Calculated properties

Compound & Space group & Case & Functional & Largest shift of a host atom [Å] \\
\hline
KCu2TaSe4 & Pm & neutral O interstitial, 32-atom cell & DFT (r2SCAN) & 0.871 \\